Within r2SCAN+rVV10, one Xe atom in amorphous SiBCN (hydrogen content 8 at.%, cell composition Si28B24N54C8H10) (static, min.-energy site, 1 cell, d(center–nearest atom) = 2.68 Å in pristine glass, min. contact d(Xe···H) = 2.74 Å) (remark: the glass is a bond-switching model; bonds of the glass change; counted from a lower form of the glass) is found to have a QTAIM charge of Xe of 0.04 e, a max. glass-atom displacement of 2.33 Å and a deformation energy of the glass of 0.11 eV.